According to PBE, Dy2CoGe2 (C2/m) has an atomic volume of 19.8 A^3/atom.